Calculated properties

Q: What does DFT-r2SCAN give for orthorhombic BiC4N4RbS4 in P21212?
A: The electric field gradient Vzz at Rb is -2.38 ×10²¹ V/m², the (Vxx − Vyy)/Vzz at the Rb site is 0.28, the absolute value of eQV_zz/h at the rubidium nucleus is 7.68 MHz, the maximum rubidium nuclear quadrupole resonance (NQR) frequency is 3.89 MHz, the electric field gradient Vzz at Bi is -25.6 ×10²¹ V/m² and the (Vxx − Vyy)/Vzz at the Bi site is 0.45.

Q: What does DFT-r2SCAN give for hexagonal La6RhGe2 (lanthanum rhodium germanide) in P-62m?
A: The electric field gradient Vzz at Rh is 6.00 ×10²¹ V/m², the (Vxx − Vyy)/Vzz at the Rh site is 0.00, the electric field gradient Vzz at Ge is -0.58 ×10²¹ V/m², the (Vxx − Vyy)/Vzz at the Ge site is 0.00, the absolute value of eQV_zz/h at the germanium nucleus is 2.74 MHz and the maximum germanium nuclear quadrupole resonance (NQR) frequency is 0.457 MHz.

Q: What does DFT-r2SCAN give for EuReO4 in Cmcm?
A: The electric field gradient Vzz at Re is 9.50 ×10²¹ V/m², the (Vxx − Vyy)/Vzz at the Re site is 0.06, the absolute value of eQV_zz/h at the rhenium nucleus is 446 MHz and the maximum rhenium nuclear quadrupole resonance (NQR) frequency is 134 MHz.

Q: What does DFT-r2SCAN give for tetragonal Sr2Mg3ZnSn4 intermetallic in P-4m2?
A: The electric field gradient Vzz at Sr is 2.49 ×10²¹ V/m², the (Vxx − Vyy)/Vzz at the Sr site is 0.29, the absolute value of eQV_zz/h at the strontium nucleus is 18.3 MHz, the maximum strontium nuclear quadrupole resonance (NQR) frequency is 3.04 MHz, the electric field gradient Vzz at Zn is -0.70 ×10²¹ V/m² and the (Vxx − Vyy)/Vzz at the Zn site is 0.00.

Task: estimate the DFT-r2SCAN result for Ti2Mn2RhIrGa2 in P-4m2.
Answer: electric field gradient Vzz at Ti 1.15 ×10²¹ V/m², (Vxx − Vyy)/Vzz at the Ti site 0.07, absolute value of eQV_zz/h at the titanium nucleus 6.88 MHz, maximum titanium nuclear quadrupole resonance (NQR) frequency 1.47 MHz, electric field gradient Vzz at Rh 0.51 ×10²¹ V/m² and (Vxx − Vyy)/Vzz at the Rh site 0.00

Q: What does DFT-r2SCAN give for cubic NaPdH3 (sodium palladium hydride) in Pm-3m?
A: The electric field gradient Vzz at Na is 0.00 ×10²¹ V/m², the electric field gradient Vzz at Pd is 0.00 ×10²¹ V/m², the electric field gradient Vzz at H is 0.82 ×10²¹ V/m², the (Vxx − Vyy)/Vzz at the H site is 0.00, the absolute value of eQV_zz/h at the hydrogen nucleus is 0.057 MHz and the maximum hydrogen nuclear quadrupole resonance (NQR) frequency is 0.043 MHz.

Task: estimate the DFT-r2SCAN result for PbBi2F8 in C2/m.
Answer: electric field gradient Vzz at Pb 13.8 ×10²¹ V/m², (Vxx − Vyy)/Vzz at the Pb site 0.21, electric field gradient Vzz at Bi 9.59 ×10²¹ V/m², (Vxx − Vyy)/Vzz at the Bi site 0.45, absolute value of eQV_zz/h at the bismuth nucleus 97.8 MHz and maximum bismuth nuclear quadrupole resonance (NQR) frequency 16.0 MHz

Q: What does DFT-r2SCAN give for monoclinic BaRhGe (barium rhodium germanide) in P21/c?
A: The electric field gradient Vzz at Ge is 14.4 ×10²¹ V/m², the (Vxx − Vyy)/Vzz at the Ge site is 0.85, the absolute value of eQV_zz/h at the germanium nucleus is 68.3 MHz and the maximum germanium nuclear quadrupole resonance (NQR) frequency is 10.7 MHz.

Task: estimate the DFT-r2SCAN result for orthorhombic ScCuB (scandium copper boride) in Cmcm.
Answer: electric field gradient Vzz at Sc -0.69 ×10²¹ V/m², (Vxx − Vyy)/Vzz at the Sc site 0.02, absolute value of eQV_zz/h at the scandium nucleus 3.68 MHz, maximum scandium nuclear quadrupole resonance (NQR) frequency 0.788 MHz, electric field gradient Vzz at Cu -2.33 ×10²¹ V/m² and (Vxx − Vyy)/Vzz at the Cu site 0.29

Task: estimate the DFT-r2SCAN result for hexagonal Pd3Au3Al2 intermetallic in P-62m.
Answer: electric field gradient Vzz at Pd 8.69 ×10²¹ V/m², (Vxx − Vyy)/Vzz at the Pd site 0.22, absolute value of eQV_zz/h at the palladium nucleus 139 MHz, maximum palladium nuclear quadrupole resonance (NQR) frequency 41.2 MHz, electric field gradient Vzz at Al 1.26 ×10²¹ V/m² and (Vxx − Vyy)/Vzz at the Al site 0.00

Q: What does r²SCAN+U give for monoclinic Ba3CoO4 (barium cobalt oxide) in C2/c?
A: The electric field gradient Vzz at Co is 6.26 ×10²¹ V/m², the (Vxx − Vyy)/Vzz at the Co site is 0.19, the absolute value of eQV_zz/h at the cobalt nucleus is 63.5 MHz and the maximum cobalt nuclear quadrupole resonance (NQR) frequency is 13.6 MHz.

Q: What does DFT-r2SCAN give for monoclinic AgZn8Ga2 intermetallic in C2/m?
A: The electric field gradient Vzz at Ag is -5.72 ×10²¹ V/m², the (Vxx − Vyy)/Vzz at the Ag site is 0.09, the electric field gradient Vzz at Ga is -7.24 ×10²¹ V/m², the (Vxx − Vyy)/Vzz at the Ga site is 0.81, the absolute value of eQV_zz/h at the gallium nucleus is 29.9 MHz and the maximum gallium nuclear quadrupole resonance (NQR) frequency is 16.5 MHz.

Task: estimate the r²SCAN+U result for Cs2CeFe2O6 in R-3m.
Answer: electric field gradient Vzz at Cs 5.38 ×10²¹ V/m², (Vxx − Vyy)/Vzz at the Cs site 0.00, absolute value of eQV_zz/h at the cesium nucleus 0.446 MHz, maximum cesium nuclear quadrupole resonance (NQR) frequency 0.096 MHz, electric field gradient Vzz at Fe 26.1 ×10²¹ V/m² and (Vxx − Vyy)/Vzz at the Fe site 0.00

Q: What does DFT-r2SCAN give for SrNi2Al5 in Immm?
A: The electric field gradient Vzz at Sr is 6.09 ×10²¹ V/m², the (Vxx − Vyy)/Vzz at the Sr site is 0.20, the absolute value of eQV_zz/h at the strontium nucleus is 44.9 MHz, the maximum strontium nuclear quadrupole resonance (NQR) frequency is 7.46 MHz, the electric field gradient Vzz at Ni is 1.18 ×10²¹ V/m² and the (Vxx − Vyy)/Vzz at the Ni site is 0.62.

Q: What does r²SCAN+rVV10 give for monoclinic BaNaS3Sb in P21/c?
A: The electric field gradient Vzz at Na is -1.09 ×10²¹ V/m², the (Vxx − Vyy)/Vzz at the Na site is 0.58, the absolute value of eQV_zz/h at the sodium nucleus is 2.73 MHz, the maximum sodium nuclear quadrupole resonance (NQR) frequency is 1.44 MHz, the electric field gradient Vzz at Ba is -2.14 ×10²¹ V/m² and the (Vxx − Vyy)/Vzz at the Ba site is 0.07.

Task: estimate the DFT-r2SCAN result for La2SiBC in P21/m.
Answer: electric field gradient Vzz at Si 2.97 ×10²¹ V/m², (Vxx − Vyy)/Vzz at the Si site 0.75, electric field gradient Vzz at B -1.58 ×10²¹ V/m², (Vxx − Vyy)/Vzz at the B site 0.22, absolute value of eQV_zz/h at the boron nucleus 1.55 MHz and maximum boron nuclear quadrupole resonance (NQR) frequency 0.782 MHz